Simulation summary

According to PET-OMAD-S (machine-learned potential), a Sb_{Ru} center in orthorhombic ruthenium diboride (on 1 of 8 sublattice sites) has a substitutional energy of 5.98 eV.
At the r²SCAN level, a S_{Se} center in lead diselenide (I4/mcm) (on 1 of 16 sublattice sites) shows a substitutional energy of 0.04 eV.
At the HSE06 level, Ag substituting for Pt in RuPt2Al4 (R-3m) (1 in 8) shows a substitutional energy of 2.56 eV.
At the LAK level, an Ag_{Bi} center in rhombohedral bismuth (R-3m) (on 1 of 32 sublattice sites) (remark: doubtful: it includes the strain energy of another functional's geometry) shows a substitutional energy of 1.60 eV.
According to PBEsol, a Ru_{Rh} center (site 1 of 2) in Al2CoRh2CrTi2 (P-4m2) (on 1 of 8 sublattice sites) (remark: doubtful) has a substitutional energy of 0.46 eV.
At the PBEsol+D3(BJ) level, a Sb_{Ge} center in Ba4GeTeI2 (P2/m) (on 1 of 4 sublattice sites) (remark: doubtful: it includes the strain energy of another functional's geometry) shows a substitutional energy of -1.13 eV.
At the HSE06 level, Cl substituting for F in MgTl2MnF6 (Fm-3m) (1 in 18) shows a substitutional energy of 2.56 eV.
At the HSE06 level, Cd substituting for Al (site 1 of 2) in HgAl2S4 (I-4) (1 in 10) shows a substitutional energy of 3.46 eV.
According to HSE06, a Sb_{Si} center in γ-yttrium disilicate (P21/c) (on 1 of 8 sublattice sites) has a substitutional energy of 7.00 eV.
At the r²SCAN level, Te substituting for Se (site 1 of 2) in Pd3Se4 (R-3m) (1 in 16) (remark: doubtful: it includes the strain energy of another functional's geometry) shows a substitutional energy of -0.03 eV.
At the PBEsol level, a Pb_{Ta} center in trirutile VTa2O6 (on 1 of 8 sublattice sites) (remark: not the ground state) shows a substitutional energy of 4.54 eV.
At the vdW-DF-cx level, an I_{Te} center (site 1 of 6) in In3SbTe6 (P21/m) (on 1 of 24 sublattice sites) (remark: doubtful: it includes the strain energy of another functional's geometry) shows a substitutional energy of -0.34 eV.
According to PBEsol, Se substituting for O in antiperovskite Ba3SnO (Pm-3m) (1 in 8) has a substitutional energy of 3.13 eV.
At the r²SCAN level, a Sb_{Te} center in Na3TeH (P63/mmc) (on 1 of 6 sublattice sites) shows a substitutional energy of 2.57 eV.
According to PBEsol, a Ga_{Zr} center in zircon-type ZrSiO4 (on 1 of 6 sublattice sites) has a substitutional energy of 8.85 eV.
At the r²SCAN level, a P_{Se} center (next to 1 Ag and 3 Pt) in AgPt2Se4 (P2/m) (on 1 of 16 sublattice sites) shows a substitutional energy of 0.49 eV.
According to mBEEF, a Mg_{Ge} center in A15-type V3Ge (on 1 of 8 sublattice sites) (remark: doubtful: it includes the strain energy of another functional's geometry) has a substitutional energy of 3.38 eV.
According to PBEsol, a Bi_{Si} center (site 2 of 2) in PdSi3P4 (I-42m) (on 1 of 12 sublattice sites) has a substitutional energy of 1.70 eV.
According to OFR2, Sb substituting for Ge in YTaGe (P4/nmm) (1 in 8) (remark: doubtful: it includes the strain energy of another functional's geometry) has a substitutional energy of 0.14 eV.
At the r²SCAN level, a Pt_{Ni} center in Ni2ScB (P3212) (on 1 of 18 sublattice sites) shows a substitutional energy of -0.86 eV.
According to PBEsol, a S_{O} center (site 1 of 14) in lanthanum disilicate (P1) (on 1 of 28 sublattice sites) (remark: doubtful: the cell isn't fully relaxed) has a substitutional energy of 3.38 eV.
At the r2SCAN+rVV10 level, a Hf_{Ti} center in ilmenite-type nickel titanate (on 1 of 8 sublattice sites) (remark: not the ground state; doubtful: it includes the strain energy of another functional's geometry) shows a substitutional energy of -0.59 eV.
According to r2SCAN+D3(BJ), a Zr_{Bi} center (site 3 of 3) in InBi3Te6 (Cm) (on 1 of 9 sublattice sites) (remark: doubtful: it includes the strain energy of another functional's geometry) has a substitutional energy of -1.41 eV.
According to PET-MAD-S 1.6 (machine-learned potential), a Sc_{Ti} center in TiSnBa2O6 (Fm-3m) (on 1 of 4 sublattice sites) has a substitutional energy of 0.86 eV.
According to PBEsol, an As_{S} center in SnHgAg2S2Se2 (C2) (on 1 of 8 sublattice sites) has a substitutional energy of 1.07 eV.
At the PBEsol level, a Ge_{Al} center in Al2ZrSc9 (P4/mmm) (on 1 of 4 sublattice sites) shows a substitutional energy of -0.72 eV.
At the r²SCAN level, an Al_{In} center in InCu3BaS4 (Ama2) (on 1 of 4 sublattice sites) shows a substitutional energy of -1.36 eV.
At the HSE06 level, a W_{Mo} center in A15 PtMo3 (Pm-3n) (on 1 of 24 sublattice sites) (remark: doubtful: it includes the strain energy of another functional's geometry) shows a substitutional energy of 0.12 eV.
According to TPSS, a Ge_{Ga} center in ordered Sc0.25Ga0.25Al0.5N (Cmmm) (on 1 of 4 sublattice sites) (remark: doubtful: it includes the strain energy of another functional's geometry) has a substitutional energy of 2.17 eV.
According to optB86b-vdW, a Sn_{Hf} center (10-fold site) in Hf3Te2 (I4/mmm) (on 1 of 15 sublattice sites) (remark: doubtful: it includes the strain energy of another functional's geometry) has a substitutional energy of 0.77 eV.
At the PBEsol level, a N_{O} center in beta-ZnCePO (on 1 of 8 sublattice sites) shows a substitutional energy of 2.87 eV.
According to r2SCAN+D3(BJ), a N_{Se} center in 1T-vanadium diselenide (P-3m1) (on 1 of 18 sublattice sites) (remark: doubtful: it includes the strain energy of another functional's geometry) has a substitutional energy of 0.55 eV.